Simulation summary

Sr2AuZn4Sn3 intermetallic [P-4m2, No. 115], neutral strontium vacancy, supercell size: 30 atoms by r2SCAN meta-GGA -> density of states N(E) averaged over approximately EF ± 0.4 eV 0.333 states/eV per atom
barium manganese iridium arsenide BaMnIrAs2 [I-4m2, No. 119], neutral barium vacancy, supercell size: 25 atoms by r2SCAN meta-GGA (remark: not the ground state) -> density of states N(E) averaged over approximately EF ± 0.4 eV 0.585 states/eV per atom, spin polarization around the Fermi energy 22.62 %, total magnetic moment per cell 13.96 μ_B, maximum local spin moment 3.534 μ_B